Calculated properties

| Crystal | Case | Functional | Remark | ΔE_seg for the most stable segregation site, bulk W substitutional reference (negative = attractive) [eV] |
|---|---|---|---|---|
| W (bcc) sigma-5 (310)[001] symmetric tilt boundary containing Mg | areal solute density 1/0.79 nm⁻² | r2SCAN | this method missed its lab check | -0.29 |